Calculated properties

With r2SCAN, we obtain for tetragonal ZnHgSe2 in I-42d, #122 a shear modulus (Hill average) of 20.84 GPa, a Young's modulus (Hill average) of 55.76 GPa, an elastic constant C11 of 74.88 GPa, an elastic constant C12 of 49.71 GPa, an elastic constant C13 of 48.96 GPa and an elastic constant C33 of 71.29 GPa. Calculations on orthorhombic Ni3CoFe2 in Cmmm, #65 with MACE-MPA-0 (machine-learned potential) yield a shear modulus (Hill average) of 95.44 GPa, a Young's modulus (Hill average) of 245.7 GPa, a Poisson's ratio (Hill average) of 0.287, a longitudinal speed of sound in a polycrystal of 6.134 km/s, a transverse speed of sound in a polycrystal of 3.353 km/s and an elastic Debye temperature of 496.1 K.